Simulation summary

The (001) surface of Y3Co4Ge2Si2 in I4/mmm was studied in r²SCAN, where its work function Φ equals 2.80 eV.
LiTlF4 in #88 was studied in r2SCAN+rVV10, where its calculated density equals 6.86 g/cm³, its energy relative to competing phases equals -27 meV per atom and its crystal binding energy relative to isolated atoms equals 3.72 eV/atom.
Within r²SCAN, a (10-12)-oriented surface of LaThN2 in #194 is found to have a surface energy γ of 1.09 J m-2.
Within r2SCAN+rVV10, CsCd4P3 in #123 is found to have a calculated density of 5.46 g/cm³, an energy relative to competing phases of 4 meV per atom and a crystal binding energy relative to isolated atoms of 2.38 eV/atom.